Computed values

NaScAsPO7 (space group P1)
functional: DFT-r2SCAN
energy of mixing from NaScAs2O7 and NaScP2O7 in the C2 structure: 2.223 meV/atom